crystal  system  method  remark  ω_max(Γ) [cm^-1]
B1 NY  +0.5% biaxial strain in the (001) plane  vdW-DF  without LO-TO splitting  186